Simulation summary

[PET-OMat-S (machine-learned potential)] Cr12Fe2Ru (I4/m, #87): volume = 11.6 Å³ per atom
[DFT-PBEsol] Mn3Co4Ga (100) (I4/mmm, #139), 4.0 Å thick layer: net magnetic moment μ = 1.86 μB/atom